Formula & Case & Functional & Remark & Result \\
\hline
a-InGaO (In:Ga = 1:2) & In atom (bonded to 6 O at 2.15 to 2.28 Å), defect-free, quenched sample 4 & r2SCAN with semicore states & such values missed their lab check, which had only other elements; a learned potential made the glass & ¹¹⁵In C_Q -116 MHz \\
a-InGaO (In:Ga = 2:1) & In atom (bonded to 4 O at 1.98 to 2.05 Å), defect-free, quenched sample 6 & r2SCAN with semicore states & such values missed their lab check, which had only other elements; a learned potential made the glass; the sign means little, as η is near 1 & ¹¹⁵In C_Q 227 MHz \\
a-InZnO (In:Zn = 5:1) & In atom (bonded to 6 O at 2.16 to 2.39 Å), defect-free, quenched sample 4 & LAK on r2SCAN geometries & such values missed their lab check, which had only other elements; a learned potential made the glass & ¹¹⁵In C_Q 145 MHz \\
amorphous indium gallium zinc oxide with an atomic ratio of In:Ga:Zn = 10:1:1 & In atom (bonded to 5 O at 2.08 to 2.20 Å), defect-free, quenched sample 5 & r2SCAN with semicore states & such values missed their lab check, which had only other elements; a learned potential made the glass & ¹¹⁵In C_Q 286 MHz \\
amorphous indium gallium zinc oxide with an atomic ratio of In:Ga:Zn = 1:1:4 & In atom (bonded to 6 O; 2.48 Å from the defect) at interstitial H (charge +1; as a hydroxyl; nearest metals Zn at 2.4 Å, In at 2.5 Å, Zn at 2.5 Å, In at 2.6 Å and Zn at 2.7 Å) & LAK on r2SCAN geometries & such values missed their lab check, which had only other elements; a learned potential made the glass; includes a lasting rearrangement of the glass & ¹¹⁵In C_Q 248 MHz \\
amorphous indium gallium zinc oxide with an atomic ratio of In:Ga:Zn = 1:2:1 & In atom (bonded to 6 O; 3.78 Å from the defect) at interstitial H (charge -1; as H on metal; nearest metals Zn at 1.7 Å, Ga at 1.9 Å, Zn at 2.4 Å, Ga at 2.5 Å and In at 3.4 Å) & r²SCAN & such values missed their lab check, which had only other elements; a learned potential made the glass; usually not the lowest form at this charge; the sign means little, as η is near 1 & ¹¹⁵In C_Q 192 MHz; quadrupolar asymmetry parameter ηQ 0.93 \\
amorphous indium gallium zinc oxide with an atomic ratio of In:Ga:Zn = 3:1:1 & In atom (bonded to 6 O at 2.07 to 2.32 Å), defect-free, quenched sample 7 & LAK on r2SCAN geometries & such values missed their lab check, which had only other elements; a learned potential made the glass & ¹¹⁵In C_Q -194 MHz \\
amorphous In-Zn oxide (In:Zn = 1:3) & In atom (bonded to 6 O and 1 H; to 6 O without the defect; 2.09 Å from the defect) at an O vacancy with one H 4.1 Å away (charge -1; as H on metal; the missing O was bonded to 1 In and 3 Zn; the metals nearest to the vacant site are In at 1.4 Å, Zn at 1.8 Å, Zn at 2.1 Å, Zn at 2.7 Å and Zn at 3.3 Å) & HSE06 on r2SCAN geometries & such values missed their lab check, which had only other elements; a learned potential made the glass; it may ionize in a larger cell; metals trap two of the electrons, and in HSE06 such forms are almost never as stable as charge +1 & ¹¹⁵In C_Q 117 MHz \\
amorphous indium gallium zinc oxide with an atomic ratio of In:Ga:Zn = 2:1:3 & In atom (bonded to 6 O; 3.98 Å from the defect) at an O vacancy holding one H (charge -1; as H on metal; the missing O was bonded to 1 In and 3 Zn; nearest metals In at 1.6 Å, Zn at 2.0 Å, Zn at 2.0 Å, Zn at 2.2 Å and Zn at 3.1 Å) & LAK on r2SCAN geometries & such values missed their lab check, which had only other elements; a learned potential made the glass; it may ionize in a larger cell; metals trap two of the electrons, and in HSE06 such forms are almost never as stable as charge +1 & ¹¹⁵In C_Q 140 MHz \\
amorphous indium gallium zinc oxide with an atomic ratio of In:Ga:Zn = 1:1:2 & In atom (bonded to 5 O; 2.74 Å from the defect) at an O vacancy (charge 0; the missing O was bonded to 1 In and 2 Zn; nearest metals Zn at 1.9 Å, Zn at 2.0 Å, Ga at 2.7 Å, In at 2.7 Å and Zn at 3.5 Å) & LAK on r2SCAN geometries & such values missed their lab check, which had only other elements; a learned potential made the glass & ¹¹⁵In C_Q 282 MHz \\
amorphous indium gallium zinc oxide with an atomic ratio of In:Ga:Zn = 1:3:6 & In atom (bonded to 5 O; 3.19 Å from the defect) at interstitial H (charge -1; as a hydroxyl; nearest metals Zn at 2.6 Å, Zn at 2.7 Å, Zn at 2.9 Å, Ga at 3.0 Å and In at 3.2 Å) & HSE06 on r2SCAN geometries & such values missed their lab check, which had only other elements; a learned potential made the glass; it may ionize in a larger cell; metals trap two of the electrons, and in HSE06 such forms are almost never as stable as charge +1; the sign means little, as η is near 1 & ¹¹⁵In C_Q 129 MHz \\
a-InZnO (In:Zn = 1:5) & In atom (bonded to 5 O at 2.07 to 2.28 Å), defect-free, quenched sample 4 & r2SCAN with semicore states & such values missed their lab check, which had only other elements; a learned potential made the glass; the sign means little, as η is near 1 & ¹¹⁵In C_Q -107 MHz \\
a-InGaO (In:Ga = 1:5) & In atom (bonded to 4 O at 2.01 to 2.14 Å), defect-free, quenched sample 7 & LAK on r2SCAN geometries & such values missed their lab check, which had only other elements; a learned potential made the glass & ¹¹⁵In C_Q -326 MHz \\
a-InZnO (In:Zn = 1:1) & In atom (bonded to 5 O; to 6 O without the defect; 2.06 Å from the defect) at an O vacancy (charge 0; the missing O was bonded to 2 In and 2 Zn; nearest metals Zn at 1.7 Å, In at 1.8 Å, In at 2.1 Å, Zn at 2.3 Å and Zn at 3.0 Å) & HSE06 on r2SCAN geometries & such values missed their lab check, which had only other elements; a learned potential made the glass; the sign means little, as η is near 1 & ¹¹⁵In C_Q -125 MHz \\
amorphous indium gallium zinc oxide with an atomic ratio of In:Ga:Zn = 4:1:1 & In atom (bonded to 6 O; 2.79 Å from the defect) at interstitial H (charge +1; as a hydroxyl; nearest metals Ga at 2.6 Å, In at 2.6 Å, In at 2.8 Å, In at 3.0 Å and In at 3.3 Å) & r²SCAN & such values missed their lab check, which had only other elements; a learned potential made the glass; the structure isn't a minimum in HSE06; includes a lasting rearrangement of the glass & ¹¹⁵In C_Q -162 MHz; quadrupolar asymmetry parameter ηQ 0.50 \\
a-InZnO (In:Zn = 2:1) & In atom (bonded to 5 O; 2.54 Å from the defect) at an O vacancy (charge 0; the missing O was bonded to 3 In; nearest metals In at 1.9 Å, In at 2.0 Å, In at 2.5 Å, Zn at 3.0 Å and Zn at 3.1 Å) & r²SCAN & such values missed their lab check, which had only other elements; a learned potential made the glass & ¹¹⁵In C_Q 218 MHz; quadrupolar asymmetry parameter ηQ 0.24 \\
amorphous indium gallium zinc oxide with an atomic ratio of In:Ga:Zn = 2:1:1 & In atom (with a share of the trapped electrons; neighbours O at 2.12, 2.12, 2.22 and 2.51 Å; nearest metal In at 2.89 Å; 4.39 Å from the defect) at interstitial H (charge -1; as a hydroxyl; nearest metals Zn at 2.6 Å, In at 2.7 Å, In at 3.0 Å, In at 3.1 Å and In at 3.1 Å) & HSE06 on r2SCAN geometries & such values missed their lab check, which had only other elements; a learned potential made the glass; metals trap two of the electrons, and in HSE06 such forms are almost never as stable as charge +1; includes a lasting rearrangement of the glass & ¹¹⁵In C_Q -263 MHz; quadrupolar asymmetry parameter ηQ 0.83 \\
amorphous indium gallium zinc oxide with an atomic ratio of In:Ga:Zn = 5:1:3 & In atom (bonded to 5 O at 2.05 to 2.57 Å), defect-free, quenched sample 5 & LAK on r2SCAN geometries & such values missed their lab check, which had only other elements; a learned potential made the glass; the sign means little, as η is near 1 & ¹¹⁵In C_Q 326 MHz \\
am-In2O3 & In atom (with a share of the trapped electrons; neighbours O at 2.07, 2.10, 2.17 and 2.27 Å; nearest metal In at 2.78 Å; 2.5 Å from the defect) at interstitial H (charge -1; as a hydroxyl; nearest metals In at 2.5 Å, In at 2.6 Å, In at 2.7 Å, In at 2.9 Å and In at 3.0 Å) & LAK on r2SCAN geometries & such values missed their lab check, which had only other elements; a learned potential made the glass; it may ionize in a larger cell; metals trap two of the electrons, and in HSE06 such forms are almost never as stable as charge +1 & ¹¹⁵In C_Q 128 MHz; quadrupolar asymmetry parameter ηQ 0.75 \\
amorphous In-Ga-Zn oxide (In:Ga:Zn = 2:3:1) & In atom (bonded to 5 O at 2.04 to 2.43 Å), defect-free, quenched sample 5 & r2SCAN with semicore states & such values missed their lab check, which had only other elements; a learned potential made the glass & ¹¹⁵In C_Q 252 MHz \\
a-InGaO (In:Ga = 3:1) & In atom (bonded to 6 O at 2.06 to 2.38 Å), defect-free, quenched sample 7 & r2SCAN with semicore states & such values missed their lab check, which had only other elements; a learned potential made the glass & ¹¹⁵In C_Q -323 MHz \\
low-density amorphous InGaZnO4 (5.24 g/cm³) & In atom (bonded to 5 O; to 4 O without the defect; 3.94 Å from the defect) at an O vacancy with one H 3.7 Å away (charge -1; as H on metal; the missing O was bonded to 1 In and 2 Zn; the metals nearest to the vacant site are In at 1.7 Å, Zn at 1.8 Å, Zn at 1.9 Å, Zn at 2.5 Å and Zn at 3.2 Å) & LAK on r2SCAN geometries & such values missed their lab check, which had only other elements; a learned potential made the glass; metals trap two of the electrons, and in HSE06 such forms are almost never as stable as charge +1; the sign means little, as η is near 1 & ¹¹⁵In C_Q -189 MHz \\
amorphous In-Zn oxide (In:Zn = 1:2) & In atom (bonded to 5 O at 2.05 to 2.24 Å), defect-free, quenched sample 4 & r2SCAN with semicore states & such values missed their lab check, which had only other elements; a learned potential made the glass & ¹¹⁵In C_Q -145 MHz \\
amorphous In-Ga oxide (In:Ga = 1:1) & In atom (bonded to 5 O; 3.90 Å from the defect) at an O vacancy with one H 2.6 Å away (charge -1; as H on metal; the missing O was bonded to 2 In and 1 Ga; the metals nearest to the vacant site are Ga at 1.6 Å, In at 1.9 Å, In at 2.0 Å, Ga at 3.6 Å and In at 3.7 Å) & r²SCAN & such values missed their lab check, which had only other elements; a learned potential made the glass; metals trap two of the electrons, and in HSE06 such forms are almost never as stable as charge +1 & ¹¹⁵In C_Q -157 MHz; quadrupolar asymmetry parameter ηQ 0.85 \\